Simulation summary

formula; symmetry; system; method; lattice part of the thermal conductivity parallel to c at room temperature (Boltzmann transport theory, HSE06 hybrid DFT) [W/m-K]; experiment
ErLaO6Sc2; Pmc21, No. 26; temperature: 300; HSE; 2.38; -
Cu2Li4NbS8V; P-4m2, No. 115; temperature: 300; HSE; 7.08; -
CaV2O6; C2/m; temperature: 300; HSE; 2.81; -
K7Ba5Cu7O12; Cm; temperature: 300; HSE; 1.51; -
O4SnZr; Cmmm, No. 65; temperature: 300; HSE; 40.67; -
KCaWReO8; P2/c; temperature: 300; HSE; 1.09; -
AlCo3O6; R3, No. 146; temperature: 300; HSE; 74.29; -
O8SrThV2; I-4, No. 82; temperature: 300; HSE; 2.60; -
As3B4P; P-43m, No. 215; temperature: 300; HSE; 442.00; -
ordered Ge0.125Si0.875O2; Cmmm, No. 65; temperature: 300; HSE; 79.64; -
B1 yttrium mononitride; -; temperature: 300; HSE; 21.35; -
Ba3InLu2O9Y; R3, No. 146; temperature: 300; HSE; 1.90; -
TlBiO3; R3c; temperature: 300; HSE; 2.16; -
silver metagermanate (Ag2GeO3); P212121, No. 19; temperature: 300; HSE; 1.22; -
MgN2Ti; I-42d, No. 122; temperature: 300; HSE; 64.32; -
Be5H2Se4; I-4, No. 82; temperature: 300, grain: 20; HSE; 29.80; -
wurtzite beryllia; -; temperature: 300; HSE; 386.29; thermal conductivity 272 W/(m K) (ceramic, 300 K, 2% porosity)
ordered MgTe0.8S0.2; I-4m2, No. 119; temperature: 300; HSE; 6.15; -
actinium oxyfluoride (AcOF); F-43m, No. 216; temperature: 300; HSE; 9.97; -
CdZnTeS; P3m1; temperature: 300; HSE; 9.69; -
Ba4LuYGa2O10; P-1; temperature: 300; HSE; 1.56; -
macedonite (lead titanium oxide); -; temperature: 300; HSE; 3.35; thermal conductivity 2 W/(m K) (single crystal)
N2RbTa; Pna21, No. 33; temperature: 300; HSE; 1.40; -
LiCu2VS4; P-42m; temperature: 300; HSE; 3.60; -